First-principles data

| Compound | Case | Theory | Result |
|---|---|---|---|
| gaseous PdMe | name: methylpalladium | ωB97X-D3(BJ) | distance between the palladium and carbon atoms 2.005 Å |
| gaseous PdMe2⁺ | doublet, cation of: dimethylpalladium | ωB97X-D3(BJ) | Pd(center)–C(ligand) distance 1.999 Å; bond angle ∠(C–Pd–C) 91 degrees |
| gaseous Pd(dmp)2 | dmp: 3-dimethylaminopropyl | PBE0-D3(BJ) | Pd-C bond length (central atom to ligand) 2.020 Å; Pd-N bond length (central atom to ligand) 2.272 Å; intrinsic atomic orbital charge on the central Pd 0.40 e; QTAIM charge on the central Pd 0.31 e |
| gaseous Pd(CO)3⁻ | doublet, anion of: tricarbonylpalladium | ωB97X-D3(BJ) | Pd(center)–C(ligand) distance 1.935 Å; bond angle ∠(C–Pd–C) 120 degrees |